[rev-vdW-DF2] Ir3 supported on 4H-SiC(0001) with one H bonded to every surface Si atom, lowest form found, including any reaction with the surface (remark: the same calculation in r2SCAN+rVV10 missed its lab check; it reacts with the surface, and a lower structure may well be missing): energy gain per atom on clustering of isolated adatoms (positive if clustering is favorable) = 0.85 eV, E_f/atom, referenced to the bulk metal = 1.98 eV, mean adsorption energy per atom relative to free atoms (positive = exothermic) = 5.73 eV
[r2SCAN with semicore states] amorphous form of Ga2O3, O atom (bonded to 3 Ga at 1.83 to 1.98 Å), defect-free, quenched sample 2 (remark: such values missed their lab check; a learned potential made the glass): ¹⁷O quadrupole coupling constant (C_Q) = 5.22 MHz
[r2SCAN+rVV10] low-cristobalite SiO2 (101) facet terminated by single silanols at 4.9/nm², C atom (in C12H15Hf; bonded to H, 2 C and Hf; one of 8 alike) of the adsorbed product of the step O-Hf(MeCp)2(OMe)* → O-HfH(MeCp)2* + H2C=O (earlier: Hf(MeCp)2Me(OMe) binds at O-H and loses Me as CH4), coverage 0.61 per nm² (remark: the product may have lower forms): C–H bond length = 1.08 Å, C–C bond length = 1.41 Å, C–Hf bond length = 2.48 Å, Δz above the uppermost heavy atom of the adsorbate-free surface = 2.5 Å
[r2SCAN+rVV10] TiN(100) (clean surface), reaction Si2Cl6 → SiCl3* + SiCl3*, 1.16 nm² cell (remark: not checked against measurements): reaction energy before product desorption, relative to the separated reactants, with the surface annealed = -3.18 eV
[r²SCAN] Ta,N-codoped polar orthorhombic Hf0.5Zr0.5O2 (Pca2₁) with Ta on 3.12% of cation sites and N on 1.56% of anion sites, stress-free, one quasi-random Zr16Hf15TaO63N cell, single domain, axis 1 the long one and 3 along the polarization as counted from fluorite (remark: not checked against measurements): piezoelectric tensor component e33 = -1.36 C/m2, piezoelectric tensor component e31 = -2.04 C/m2, piezoelectric tensor component e32 = -1.72 C/m2, piezoelectric tensor component e15 = -0.34 C/m2, piezoelectric tensor component e24 = 0.71 C/m2
[BEEF-vdW on rev-vdW-DF2 geometries] bare m-HfO2(001) surface, ordered monolayer of the thiol C2H6S (R-SH → RS* + H*, R = ethyl, H* on a surface anion) (remark: this kind of calculation missed its lab check): energetically most favourable coverage on a per-molecule basis, of 2.53 and 3.79 = 2.53 molecules/nm²
[DD-PBE0 on HSE06 geometries] GaN (gallium mononitride), vacancy-fluorine pair (v_{Ga}–F_{N}), charge +1, spin 1, about Cs symmetry, nucleus: Ga with 4 N at 1.93 to 1.94 Å, 1.93 Å from the atom with the most spin, mean of 2 alike (remark: the ground state is unsure; the isotropic part lacks core polarization): ⁶⁹Ga isotropic hyperfine coupling = -46.4 MHz, b(⁶⁹Ga) (axial hf term, A∥ = a + 2b) = 2.04 MHz
[harmonic transition-state theory on r2SCAN+rVV10//rev-vdW-DF2] ScSi(010) surface reaction cyclo[CH(SiH)CHCHCHCH](ad) → cyclo[CH(Si)CHCHCHCH](ad) + H(ad) (Sc/Si-terminated, axis convention c < a < b) (remark: the same calculation in rev-vdW-DF2 missed its lab check on barriers): log10 kb (s⁻¹ per site, unit coverages) at 300 °C = 7.6